Simulation summary

| formula | system | theory | remark | result |
|---|---|---|---|---|
| neutral Li atom interacting with a neutral K atom in vacuum | most stable electronic state found, E = 0 for the dissociated atoms | scalar-relativistic Hartree-Fock | not checked against measurements | interaction energy ΔE_int at 2 Å 1.955 eV; interaction energy ΔE_int at 2.2 Å 1.360 eV; interaction energy ΔE_int at 2.4 Å 0.904 eV; interaction energy ΔE_int at 2.6 Å 0.554 eV; interaction energy ΔE_int at 2.8 Å 0.299 eV |
| reaction AlH(iPr-amd)* → Al(iPr-amd)* + H* on Al/Co-terminated CoAl(110) | iPr-amd: N,N'-diisopropylacetamidinate | rev-vdW-DF2 | this method missed its lab check; the program warned about an electronic state | intrinsic activation energy of the surface step, from the adsorbed reactant 0.05 eV |
| a-InGaZnO₄ at a low density of 5.24 g/cm³ | H atom (neighbours In at 2.29 Å (which has 5 O); nearest O at 2.36 and 2.42 Å) with the most spin in its sphere at interstitial H (charge 0; as H on metal; nearest metals In at 2.3 Å, Ga at 3.1 Å, In at 3.1 Å, Zn at 3.2 Å and In at 3.2 Å) | r2SCAN | a learned potential made the glass; this form is never the stable one in HSE06 | atomic s spin population ρ_s in the PAW sphere 0.322 electrons |
| a-Al₂O₃ with a surface OH coverage of 7.2 per nm² | reaction O-H* + SiMe3(NEt2) → O-SiMe3* + HNEt2 (SiMe3(NEt2) = (diethylamino)trimethylsilane), lateral cell area 1.11 nm², under 10 Pa of gas | transition-state theory on ωB97M-V//r2SCAN+rVV10 | r2SCAN+rVV10 missed its lab check on sticking probabilities; one patch of a glass that a learned potential made; the slab has a lower form | log10 of the site-normalized net reaction rate in s⁻¹ at 150 °C, with competing channels neglected -2.3; log10 of the site-normalized net reaction rate in s⁻¹ at 250 °C, with competing channels neglected -2.6; log10 of the site-normalized net reaction rate in s⁻¹ at 350 °C, with competing channels neglected -2.8; log10 of the site-normalized net reaction rate in s⁻¹ at 450 °C, with competing channels neglected -2.9 |
| reaction Ru(EtCp)2* + H* → Ru(EtCp)* + EtCpH* on Ru(0001) precovered with 10.1 H per nm² | 1.59 nm² cell, EtCpH: 1-ethylcyclopentadiene | RPBE//rev-vdW-DF2 | the search may have missed a lower arrangement of the layer; the path may rise further; only an estimate, as no saddle converged | energy barrier measured from the isolated adsorbed reactants 1.25 eV |
| zinc oxide (ZnO) | complex formed by Cu incorporated on the Zn sublattice and a Zn vacancy defect (Cu_Zn–Vac_Zn), charge 0, spin 3/2, about C1 symmetry, nucleus: Zn with 4 O at 1.94 to 2.01 Å, 4.57 Å from the atom with the most spin | HSE06 | sensitive to the k-mesh; the isotropic part lacks core polarization | zinc-67 hyperfine interaction along the principal axis of weakest coupling -5.60 MHz; intermediate-magnitude principal value of the ⁶⁷Zn hyperfine tensor -5.94 MHz; ⁶⁷Zn HFC tensor eigenvalue of greatest magnitude -7.50 MHz |
| α-cristobalite SiO2(101) with 4.9 F per nm² | ligand transfer F* + Si(CH3)4 → CH3* + SiF(CH3)3, which hands CH3 to a top Si atom (originally bonded to 3 O and 1 F), 1.63 nm² cell | rev-vdW-DF2//r2SCAN+rVV10 | r2SCAN+rVV10 missed its lab check on barriers | activation energy from the adsorbed state 2.45 eV; ΔE_TS (relative to the separated reactants) 2.16 eV; energy barrier of the back reaction from the adsorbed products 2.77 eV; E_a,overall (largest rise from any state to a later one, incl. desorption) 2.45 eV |
| m-ZrO₂ | Nb incorporated on the Zr sublattice (Nb_Zr) | r2SCAN with HSE06 band edges | such peaks were too low in GaN; this method missed its lab check on levels | peak emission energy E_em for hole capture at charge 0 (if radiative) 3.12 eV |
| tetragonal HfO₂ (P42/nmc) | polar-phase (101) in-plane lattice, ε_∥ = +3%, this phase in its lowest-energy epitaxial orientation | r2SCAN+rVV10 | not checked against measurements; the tetragonal cell is distorted, and is tetragonal only on average | mean optical dielectric constant 4.68 |
| amorphous Si3N4 with 4.3 NH2 and 4.3 NH per nm² | etch step (*N)2(*NH)Si(NH2) + HF(g) → (*N)2SiF(NH2)···*NH2 (HF adding across the Si-N back bond (to *NH)), at the Si that starts bonded to N at 1.71, N at 1.71, N at 1.81 and N at 1.85 Å, 1.16 nm² cell | rev-vdW-DF2//r2SCAN+rVV10 | not checked against measurements; one patch of a glass that a learned potential made; one site of one small amorphous model; the surface is metastable, as it has a lower form | pre-reaction adsorption energy (negative = favorable) -0.90 eV |
| an isolated pair of neutral C and Cu atoms | lowest electronic state found, relative to the separate atoms | scalar-relativistic ωB97M-V | not checked against measurements | interaction energy ΔE_int at 0.4 Å 704.2 eV; interaction energy ΔE_int at 0.45 Å 508.4 eV; interaction energy ΔE_int at 0.5 Å 363.2 eV; interaction energy ΔE_int at 0.6 Å 187.8 eV; interaction energy ΔE_int at 0.7 Å 102.1 eV; interaction energy ΔE_int at 0.8 Å 58.24 eV |
| transfer of one I atom from adsorbed cyclo[C(CH₂CH₃)(SiI₂)CHCHCHCH] to the surface, giving cyclo[C(CH₂CH₃)(SiI)CHCHCHCH]*, on the silicon-terminated (111) facet of CoSi₂ | - | rev-vdW-DF2 | this method missed its lab check; the saddle has no imaginary mode on a rigid slab | intrinsic activation energy of the surface step, from the adsorbed reactant 0.00 eV |
| reaction Cu(hfac)(vtms)* → Cu(vtms)* + hfac* on Al-terminated θ-CuAl2(001) | hfac: hexafluoroacetylacetonate, vtms: vinyltrimethylsilane, SiC5H12 | rev-vdW-DF2 | the barrier may be too low, as DFT didn't follow the whole path; it probably has a faster way to split | Cu-O bond length in the transition state (breaking bond) 2.53 Å; ν‡ (magnitude of the imaginary frequency, fixed slab) 41 cm-1; transition-state net Bader charge of the adsorbate -2.74 e; zero-point energy contribution to the forward activation barrier -0.02 eV |
| gas-phase reaction Ta(CF3)Cl4 → TaCl4 + CF3 | - | a collision-limit estimate on r2SCAN-D4//PBE0-D3(BJ) | not checked against measurements | log10 of an upper bound on the high-pressure rate constant in s⁻¹ at 200 °C -2.5; log10 of an upper bound on the high-pressure rate constant in s⁻¹ at 300 °C 1.2; log10 of an upper bound on the high-pressure rate constant in s⁻¹ at 400 °C 3.8 |
| PF_ads → F_ads + P_ads on RhAl(110), Al/Rh-terminated | - | r2SCAN+rVV10//rev-vdW-DF2 | not checked against measurements | reaction energy for separately adsorbed reactants and products -0.20 eV |
| lone Fe atom on free-standing trigonal-prismatic (1H) monolayer MoS₂ with two O replacing the stacked S pair of one column | adsorption site, 81-atom periodic sheet | r2SCAN+rVV10 | - | HOMO energy referenced to vacuum at the atom-bearing face -4.61 eV; LUMO level, with the atom-side vacuum level as zero -4.19 eV |